r2SCAN on r2SCAN+rVV10 geometries gives a C atom (bonded to H and 2 C; one of 5 alike) of intact adsorbed PhSH on Ru(0001), with a quarter layer of O in hcp hollows (2×2) (coverage 0.99 per nm²) (remark: at best metastable, as a reacted form is lower) a Bader charge of C (ground state) of 0.01 e, a Bader charge of C (with the core hole, counting its charge) of -1.25 e, an adsorbate's gain of Bader electrons with the core hole (which overstates the charge transfer) of 0.62 and a range of the initial-state C 1s shifts over the like atoms (highest less lowest) of 0.18 eV.
r2SCAN+rVV10 gives polar orthorhombic Hf$_{0.5}$Zr$_{0.5}$O$_{2}$ (space group 29) with a cation-site Si fraction of 6.25% (ε = -1% (biaxial), (111) film, Hf$_{15}$Zr$_{15}$Si$_{2}$O$_{64}$ SQS supercell, uniform P reversal, oxygen moving across the cation planes via a Pbcm structure) (remark: this method missed its lab check; real films switch at far lower fields) an intrinsic coercive field from the path's steepest slope (forward) of 20.1 MV/cm and an intrinsic coercive field from the path's steepest slope (backward) of 22.2 MV/cm.
r2SCAN + transition-state theory with r2SCAN vibrations gives Ru$_{2}$Si (space group Pnma, orthorhombic) (0.2 at% Si above stoichiometry) (remark: this method missed its lab check on diffusion in compounds; a lower path may exist) a Arrhenius activation energy at 300 °C of the net-transport (not tracer) diffusivity of Ru (along a) of 2.32 eV, a log10 of the net-transport (not tracer) diffusivity of Ru in cm²/s at 100 °C (along a) of -36.0, a log10 of the net-transport (not tracer) diffusivity of Ru in cm²/s at 300 °C (along a) of -25.0, a log10 of the net-transport (not tracer) diffusivity of Ru in cm²/s at 400 °C (along a) of -22.0, a prefactor of the net-transport (not tracer) diffusivity of Ru (along a) of 3e-05 cm²/s and an activation volume of the net-transport (not tracer) diffusivity of Ru (along a) of 0.88 atomic volumes.
HSE06 on r2SCAN geometries predicts that an In atom (bonded to 6 O at 2.06 to 2.42 Å) in low-density non-crystalline InGaZnO$_{4}$ (mass density 5.53 g/cm³) (defect-free, melt-quenched sample 7) (remark: such values missed their lab check, which had only other elements; a learned potential made the glass) has a quadrupole coupling C_Q of ¹¹⁵In of -240 MHz.
harmonic transition-state theory on rev-vdW-DF2 gives the reaction Mo(C6H6)2* → Mo(cyclo[CCHCHCHCHCH])(C6H6)* + H* on Mo(110) precovered with 4.6 H per nm² (A = 1.75 nm²) (remark: this method missed its lab check on clean surfaces' barriers; may be too fast, as any rise to the separated fragments isn't counted) a log10 of the forward rate constant in s⁻¹ (200 °C) of 6.4, a log10 of the forward rate constant in s⁻¹ (300 °C) of 7.5 and a log10 of the forward rate constant in s⁻¹ (400 °C) of 8.4.
PBEsol ΔSCF on r2SCAN+rVV10 geometries gives an O atom (in Cl2HMoO2; bonded to Mo, and to Si of the surface) of reacted MoO2Cl2 (turned into Cl2HMoO2 (with H from the slab, on Si)) on Si(110), with one H on each top Si atom (coverage 0.80 per nm²) (remark: its lab check passed, but had no case like this; other products may be lower; less sure, as electrons probably drifted into a level that the hole pulls down) a core-level O 1s binding energy (from the vacuum level of the adsorbate-free surface, calibrated to one measured line) of 536.15 eV.
rev-vdW-DF2 predicts that atomic H adsorbed on Al/Ni-terminated NiAl(110) precovered with 10.7 O per nm² (0.94 nm² cell) (remark: this method missed its lab check on clean surfaces; the surface itself rearranges) has a formation energy (against H2(g)) of -0.41 eV and a change in adsorption energy from the clean surface (positive if weaker) of -0.11 eV.
r2SCAN+rVV10//rev-vdW-DF2 predicts that the reaction SiOC(CH3)(CHC(CH3)(O))* → acac* + Si* on Si-terminated CoSi2(111) (acac: acetylacetonate) (remark: not checked against measurements) has a reaction energy (each species adsorbed separately) of 0.35 eV.
HSE06 on r2SCAN geometries gives an O atom (bonded to 3 In and 1 Ga at 1.85 to 2.34 Å) in amorphous InGaZnO_x (In/Ga/Zn molar ratio 5/1/3) (defect-free, melt-quenched sample 1) (remark: such values missed their lab check; a learned potential made the glass) a quadrupole coupling C_Q of ¹⁷O of 2.59 MHz.
DLPNO-CCSD(T)/CBS//B3LYP-D4 plus ωB97M-V/SMD solvation gives the Si(OH)(NH$_{2}$)$_{3}$ + H$_{2}$O reaction yielding NH$_{3}$ + Si(OH)$_{2}$(NH$_{2}$)$_{2}$ in water (undissociated species, c = 1 mol/L, pure H2O as implicit solvent only) (remark: checked against only a few measurements) a Gibbs energy of reaction at 25 °C of -50.1 kJ/mol.
scalar-relativistic ωB97M-V predicts that an isolated pair of neutral Au and Pb atoms (lowest electronic state found, relative to the separate atoms) (remark: not checked against measurements) has an interaction energy (1 Å apart) of 402.7 eV and an interaction energy (1.1 Å apart) of 259.1 eV.
ωB97M-V//r2SCAN+rVV10 predicts that the reaction O-SiMe3* + H2O → O-H* + SiMe3(OH) (inhibitor's displacement; following O-H* + SiMe3(NMe2) → O-SiMe3* + HNMe2; the grafted Si is bonded to one O of the surface) on α-cristobalite SiO2(101) with 4.9 single silanols per nm² (1.63 nm² cell) (remark: not checked against measurements) has an activation barrier (from the adsorbed state) of 1.72 eV, a transition-state energy (relative to the separated reactants) of 1.10 eV and a reverse barrier (from the adsorbed products) of 1.43 eV.
r2SCAN + a Boltzmann size-effect model predicts that Al$_{5}$Ni$_{2}$Zr (space group I4/mmm, tetragonal) ((101)-oriented single crystal, current direction [010], completely diffuse boundary scattering at the surfaces) (remark: not checked against measurements; its bulk resistivity comes from a calculation that missed its lab check) has a thin-film resistivity at 295 K (5 nm thick) of 23.2 μΩ cm, a thin-film resistivity at 295 K (10 nm thick) of 17.3 μΩ cm and a thin-film resistivity at 295 K (20 nm thick) of 14.0 μΩ cm.
HSE06 predicts that V_O near the a-Al$_{2}$O$_{3}$/a-InGaZn$_{4}$O$_{7}$ interface (interface 2, depth 0.4 Å into a-Al$_{2}$O$_{3}$, CN(Al) = 2, CN(In) = 1) (remark: one site in one model; a metastable level; this method missed its lab check) has a transition level above valence band of amorphous InGaZn4O7 (+1/0) of 2.21 eV, a transition level below conduction band of amorphous InGaZn4O7 (+1/0) of 0.26 eV, a transition level above valence band of amorphous Al2O3 (+1/0) of 2.29 eV and a transition level below conduction band of amorphous Al2O3 (+1/0) of 3.14 eV.
r2SCAN predicts that the ($\mathrm{v_{Si}}$ + $\mathrm{P_{Si}}$) complex in beta-N$_{4}$Si$_{3}$ (lowest-energy configuration for each charge state) (remark: not checked against measurements) has a relaxation volume (charge -3, Fermi level at the valence band top) of 3.4 Å³, a relaxation volume (charge -3, Fermi level at the conduction band bottom) of -3.6 Å³, a slope of the formation energy with tensile biaxial strain in the (001) plane (charge -3, Fermi level at the valence band top) of -80 meV/%, a slope of the formation energy with tensile strain under uniaxial stress along [100] (charge -3, Fermi level at the valence band top, minimum over orientations) of -136 meV/% and a slope of the formation energy with tensile strain under uniaxial stress along [100] (charge -3, Fermi level at the valence band top, maximum over orientations) of 97 meV/%.
r2SCAN+rVV10 gives an N atom (in C9H24HfN3; bonded to 2 C and Hf, and to Ti of the surface; one of 2 alike) of the adsorbed product of the step Hf(NEtMe)4 → Hf(NEtMe)3* + NEtMe* on clean TiN(100) (areal coverage of 0.86 per square nanometer) (remark: the product may have lower forms) a bond length N-C of 1.47 Å, a bond length N-Hf of 2.10 Å, a bond length N-Ti (to the surface) of 2.42 Å and a height above the adsorbate-free surface's top heavy atom of 2.4 Å.